DFT results

Task: estimate the r²SCAN+rVV10 result for Cs3GeCl6 (P21/c, monoclinic).
Answer: enthalpy of formation -1.78 eV/atom

Q: What does r2SCAN give for LaPtCuIn2 (P4/nmm)?
A: The density is 9.36 g/cc.

Q: What does r2SCAN give for La2CuTiS5 (Cmc21)?
A: The elastic stiffness C11 is 162 GPa, the elastic stiffness C12 is 48.8 GPa, the elastic stiffness C13 is 58.8 GPa, the elastic stiffness C22 is 118 GPa, the elastic stiffness C23 is 51.1 GPa and the elastic stiffness C33 is 128 GPa.

Task: estimate the r2SCAN result for PdNi3Ti2HfAs4 (Pm, monoclinic).
Answer: DOS at the Fermi level (SOC included) 0.18 per eV per atom

Q: What does r2SCAN give for Sc2FeRh9 (P4/mmm)?
A: The logarithmic derivative of the magnetic moment with respect to volume is 0.73 and the bulk modulus is 215 GPa.

Q: What does r2SCAN give for Cu3Ba2O6 (P2/m, monoclinic)?
A: The elastic stiffness C11 is 242 GPa, the elastic stiffness C12 is 33.1 GPa, the elastic stiffness C13 is 51.8 GPa, the elastic stiffness C22 is 87.3 GPa, the elastic stiffness C23 is 56.9 GPa and the elastic stiffness C33 is 172 GPa.

Task: estimate the r2SCAN result for PtSr2O4 (Cmce, orthorhombic).
Answer: average electron effective mass 1.00 mₑ

Task: estimate the r²SCAN+rVV10 result for La7SiBi2N2 (I4/mmm, tetragonal).
Answer: absorption cross section per unit volume of a small sphere in water from 400 to 700 nm 14 μm²/μm³ and absorption cross section per unit volume of a small sphere in water from 700 to 1350 nm 11 μm²/μm³

Task: estimate the r2SCAN result for PdLa2Si2 (C2/m, monoclinic).
Answer: electric field gradient Vzz at Pd 17.6 ×10²¹ V/m², asymmetry parameter of the electric field gradient at Pd 0.13, abs(CQ) for Pd 281 MHz and position of the highest-frequency peak in the palladium NQR spectrum 83.9 MHz

Q: What does r2SCAN give for Ga2RuPa (P21/m, monoclinic)?
A: The plasma frequency ωp is 2.97 eV, the rms Fermi velocity ⟨v_F²⟩^(1/2) is 3.06 ×10⁵ m/s, the bulk resistivity × electron mean free path is 18.1 ×10⁻¹⁶ Ω m², the ħω_p,min is 2.14 eV, the ħω_p (max) is 3.64 eV and the resistivity scaling figure of merit ρλ for the best axis is 13.1 ×10⁻¹⁶ Ω m².

Q: What does r2SCAN give for In3CoSc4 (P4/mmm, tetragonal)?
A: The local magnetic moment on Co is 1.59 μB.

Task: estimate the r²SCAN shifted to the HSE06 gap result for elpasolite ErNaRb2F6 (remark: 4f levels left out).
Answer: refractive index in the long-wavelength limit 1.44, high-frequency dielectric constant 2.06, index of refraction at 589 nm 1.44, Vd 100, absorption threshold for vertical transitions at α = 1 μm⁻¹ 9.01 eV and calculated energy difference ΔE (absorption onset minus band gap) 0.13 eV

Q: What does r²SCAN+rVV10 give for BeI2O6 (C2/c, monoclinic)?
A: The VB1–VB2 splitting is 0.00 eV.

Task: estimate the r2SCAN result for GaPtZrSc (Amm2, orthorhombic).
Answer: DOS(EF) 0.68 per eV per atom

Q: What does r2SCAN give for Al4ZnTi4 (I4/mmm, tetragonal)?
A: The DOS(EF) is 0.71 per eV per atom.

Q: What does r2SCAN give for Fe3Ir (Immm)?
A: The shear modulus μ is 100 GPa, the Young's modulus is 260 GPa, the ν is 0.30, the density is 11.8 g/cc, the bulk modulus is 213 GPa and the AU is 0.60.

Q: What does r2SCAN give for Sc6GeTe2 (Pnma)?
A: The DOS(EF) is 0.64 per eV per atom.

Task: estimate the r2SCAN result for ZnCuRuMg (Pmmm, orthorhombic) (remark: metallic, and in good metals electrons carry most of the heat).
Answer: Pugh's ratio B/G 1.95, longitudinal wave velocity 5.48 km s⁻¹, transverse speed of sound 3.02 km s⁻¹, mean acoustic wave velocity 3.37 km s⁻¹, Debye characteristic temperature 419 K and minimum phonon thermal conductivity 1.1 W/(m·K)

Task: estimate the r2SCAN result for Ru4Sr3O12 (I4/mmm, tetragonal).
Answer: atomic volume 12.4 A^3/atom

Task: estimate the GW (G₀W₀@r²SCAN) result for Nb2Mg3O8 (C2/m, monoclinic).
Answer: calculated smallest direct gap 7.17 eV, VBM quasiparticle weight Z 0.77, quasiparticle renormalization factor Z at the CBM 0.81, calculated electronic band gap Eg with SOC included 7.02 eV and calculated spin-orbit-corrected direct band-gap energy 7.16 eV

Task: estimate the r²SCAN+rVV10 result for UYK2S4 (P2/m, monoclinic).
Answer: N_4d(EF) of Y in states/(eV·Y atom) 0.15, N_6d(EF) of U in states/(eV·U atom) 0.20, N_5f(EF) of U in states/(eV·U atom) 0.26 and N_3p(EF) of S in states/(eV·S atom) 0.021

Task: estimate the r2SCAN result for C24H26N2O2Si2 (P-1, triclinic).
Answer: band gap Eg neglecting spin-orbit coupling (r2SCAN) 2.53 eV

Task: estimate the r2SCAN result for SnGaAu (P-1, triclinic).
Answer: real part of the dielectric constant at a wavelength of 633 nm -14 and ε″(633 nm) 36

Q: What does r2SCAN give for EuPt4In (F-43m)?
A: The average Bader volume per Eu atom is 16.8 Å^3, the average Bader volume per Pt atom is 19.1 Å^3 and the average Bader volume per In atom is 18.1 Å^3.